1. Pm-3m Ti3InN(100) on Pm-3m VRh3(100): r2SCAN+rVV10 work of separation (WoS) 4.61 J/m^2, minimum interfacial distance 2.07 Å, contact potential -1.32 eV
2. InPO4(011)/SrO(100) interface: r2SCAN+rVV10 with HSE06 band edges valence band discontinuity ΔE_v (positive if higher in InPO4) -2.31 eV, conduction band discontinuity ΔE_c (positive if higher in InPO4) -2.56 eV